DFT results

formula, space group, case, method, result
LiNi2Ru2CuSi2(112) surface, "P-4m2, no. 115", -, r²SCAN, "r2SCAN E_ads(H2O, molecular) -0.78 eV"
zinc-blende AlP, "F-43m, no. 216", -, "the study of doping limits (r²SCAN, against HSE06's band edges)", "n-type dopability limit below the conduction-band minimum (CBM) -1.05 eV; Fermi-level limit for hole doping, measured upward from the top of the valence band -0.06 eV; larger of the n-type and p-type doping limits -0.06 eV"
Ag2SnTe3, "Cc, no. 9", -, r²SCAN, volume 33.6 Å³ per atom
MgMnF5, "C2/c, no. 15", -, HSE, calculated minimum direct band gap 3.08 eV
sulvanite-type Cu3VTe4, -, -, DD-r²SCANH with spin-orbit coupling, lowest direct band-to-band transition energy minus band gap in DD-r2SCANH 0.30 eV
MoPt, Pmma, -, r²SCAN, volume 15.1 Å³ per atom
Nb2N3, Pnma, "(013) surface, slab: large", RPBE, DFT-RPBE adsorption energy E_ads of O 0.141 eV
Zr8C3N4, C2/m, -, GGA-PBEsol, calculated E_gap 0.00 eV
Hf2Cr2C3, C2/m, -, r²SCAN, formation energy from the elements -0.56 eV/atom
BiMgO3, "R3, no. 146", -, HSE, calculated E_gap 1.96 eV
Y4Mg3Co2(20-1) surface, "P2/m, no. 10", -, r²SCAN+rVV10, work function φ 2.98 eV
Ca16Mg7CuBi16, "P1, no. 1", -, r²SCAN+rVV10, compression modulus 35 GPa